NaTh3 [#221] was studied in r2SCAN+SOC, where its alloy formation energy referenced to the Fm-3m phases of thorium and sodium equals 419.4 meV/atom.